| Formula | Symmetry | Method | Remark | Drude plasma energy (along c) [eV] |
|---|---|---|---|---|
| MoZnAl2 | I4/mmm | BEEF-vdW | doubtful | 2.075 |